ωB97X-D3(BJ) run on gaseous In(CH3C(O)O)(CH3)2 finished: dipole moment = 0.48 D
ωB97X-D3(BJ) run on gaseous Ru(cyclo[CH2CH2CHCHCH2CHCHCH])(CO)3 finished: dipole moment = 2.58 D
ωB97X-D3(BJ) run on gaseous MoCl2F2 finished: dipole moment = 0.35 D
rev-vdW-DF2 run on gaseous Tb(diglyme)(hfac)3, from the crystal with space group Pna21, 4 formula units per primitive cell finished: dipole moment = 8.42 D, average Tb–O bond length = 2.418 Å
ωB97X-D3(BJ) run on gaseous RhH(PF3)3 finished: dipole moment = 0.25 D
ωB97X-D3(BJ) run on gaseous Rh(CH3S)(CO)2 finished: dipole moment = 2.48 D